DFT results

Compound; Case; Theory; Remark; Result
Mo substituting for one Al atom at a depth of 4.2 Å in Al/Ru-terminated RuAl(110); -; rev-vdW-DF2; this method missed its lab check on pure metals; Mo_Al defect formation energy with chemical potentials from solid Mo and solid Al 0.58 eV
Zr substituting for one Si atom at a depth of 2.5 Å in Si-terminated tetragonal WSi2(112); -; rev-vdW-DF2; "this method missed its lab check on pure metals; metastable, as a structure with a displaced host atom lies lower"; "Zr_Si defect formation energy with chemical potentials from solid Zr and solid Si 1.13 eV; segregation energy ΔE_seg referenced to a like site 4.4 Å beneath the surface (negative values favour this site) -0.18 eV"
Ru(10-10) with one top-layer Ru atom replaced by Co; -; RPBE on rescaled rev-vdW-DF2 geometries; "the same calculation in rev-vdW-DF2 missed its lab check on pure metals; its moment differs between functionals, so its structure may too"; energy change on replacing one Ru with Co (solid Ru and ferromagnetic solid Co reservoirs) -0.10 eV
Hf substituted at the Cu position in non-crystalline Cu50Ta50; site-averaged; r²SCAN; "not checked against measurements; a learned potential made the glass; only 2 sites gave a value"; substitutional formation energy referenced to bulk Hf and bulk Cu 0.60 eV
H_Ni in the outermost plane of δ-Ni2Si(100) (Ni termination); b < a < c setting, H off-centre in the vacancy, vacancy formation included; r²SCAN+rVV10 on rescaled rev-vdW-DF2 geometries; "the same calculation in rev-vdW-DF2 missed its lab check on pure metals; the clean slab may be magnetic"; substitution energy of H for Ni, H from gaseous ½ H2, Ni returned to ferromagnetic solid Ni 0.19 eV
Nb substituting for one Co atom at a depth of 0.1 Å in Co/Si-terminated CoSi(100); -; r²SCAN+rVV10 on rescaled rev-vdW-DF2 geometries; "the same calculation in rev-vdW-DF2 missed its lab check on pure metals; the slab may have a lower magnetic state; the clean slab may be magnetic"; reaction energy for substituting Nb for Co, consuming solid Nb and forming ferromagnetic solid Co 0.77 eV
single I_Si defect in the first atomic layer of TiSi(210) (Si/Ti termination); lattice parameters b < c < a, I relaxed off-site; rev-vdW-DF2; this method missed its lab check on pure metals; "I_Si defect formation energy with chemical potentials fixed by gas-phase HI minus ½ H2 for I and the elemental solid for Si -0.75 eV; segregation energy ΔE_seg referenced to a like site 5.0 Å beneath the surface (negative values favour this site) -4.36 eV"
Ta substituted at the Cu position in non-crystalline Cu50Zr50; site-averaged; RPBE on r²SCAN geometries; "not checked against measurements; a learned potential made the glass"; substitutional formation energy referenced to bulk Ta and bulk Cu 1.10 eV
Rh(100) with one Rh atom 3.7 Å below the surface replaced by Zr; -; BEEF-vdW on rescaled rev-vdW-DF2 geometries; the same calculation in rev-vdW-DF2 missed its lab check on pure metals; Zr_Rh defect formation energy with chemical potentials from solid Zr and solid Rh -2.08 eV
single Sb-for-Ta substitution 0.6 Å deep in the N-terminated ε-TaN(10-11) slab; structural relaxation displaces antimony from the site; r²SCAN+rVV10 on rescaled rev-vdW-DF2 geometries; "the same calculation in rev-vdW-DF2 missed its lab check on pure metals; metastable, as a structure with a displaced host atom lies lower"; substitution energy of Sb for Ta (Sb referenced to gas-phase SbH3 minus 3/2 H2, Ta to solid Ta) 0.33 eV
Al-terminated γ-TiAl(110) surface with one topmost-layer Al atom replaced by Ir; indexed on the four-atom unit cell; BEEF-vdW on rescaled rev-vdW-DF2 geometries; the same calculation in rev-vdW-DF2 missed its lab check on pure metals; "Ir_Al defect formation energy with chemical potentials from solid Ir and solid Al -0.63 eV; segregation energy ΔE_seg referenced to a like site 5.5 Å beneath the surface (negative values favour this site) 0.29 eV"
Be on Ta's site in amorphous TaB2; mean over sites; RPBE on r²SCAN geometries; "not checked against measurements; a learned potential made the glass"; substitutional formation energy referenced to bulk Be and bulk Ta 1.78 eV
Hf-substituted tetragonal MoSi2(110) (one Mo site, 4.6 Å below the Mo/Si-terminated surface); -; rev-vdW-DF2; this method missed its lab check on pure metals; Hf_Mo defect formation energy with chemical potentials from solid Hf and solid Mo 0.91 eV
Pd on Ti's site in amorphous TiB2; mean over sites; RPBE on r²SCAN geometries; "not checked against measurements; a learned potential made the glass"; substitutional formation energy referenced to bulk Pd and bulk Ti 1.71 eV
Si-terminated MnP-type RhSi(011) surface with one Si atom of its top plane replaced by Nb; axes chosen so that b < a < c; BEEF-vdW on rescaled rev-vdW-DF2 geometries; the same calculation in rev-vdW-DF2 missed its lab check on pure metals; Nb_Si defect formation energy with chemical potentials from solid Nb and solid Si 1.97 eV
P_Si in ScSi(010) (Sc-terminated, site depth 0.4 Å); unit-cell axes c < a < b; BEEF-vdW on rescaled rev-vdW-DF2 geometries; the same calculation in rev-vdW-DF2 missed its lab check on pure metals; substitution energy of P for Si (P referenced to gas-phase PH3 minus 3/2 H2, Si to solid Si) -0.68 eV